Calculated properties

With r2SCAN, we obtain for the (1 3 1) facet of Nb₃Be₂B₄ (niobium beryllium boride) [Cmmm, no. 65] a work function φ of 4.50 eV.
With r2SCAN, we obtain for the (0 2 1) facet of Sc₂Pt₃Si₅ (scandium platinum silicide) [Ibam, no. 72] a work function φ of 4.56 eV.
With r2SCAN, we obtain for the (2 1 0) facet of V₂MoRe intermetallic [Fm3̄m, no. 225] a work function φ of 4.19 eV.
Calculations on the (1 1 3̄) facet of Sc₂Ti₂N₃ (scandium titanium nitride) [C2/m, no. 12] with r2SCAN yield a work function φ of 2.91 eV.
Calculations on the (100) surface of TiNi2Cu [Pmmn] (no spin) with r2SCAN+rVV10 yield a work function φ of 4.74 eV.
Calculations on the (1 5 0) facet of PaMnSi₂ (protactinium manganese silicide) [Cmcm, no. 63] with r2SCAN+rVV10 yield a work function φ of 3.95 eV.
Calculations on the (111) surface of TcFe4 [Fmmm] with r2SCAN yield a work function φ of 4.30 eV.
With r2SCAN, we obtain for the (011̄5) facet of Hf₃Co₈Ga intermetallic [R3̄m, no. 166] a work function φ of 4.07 eV.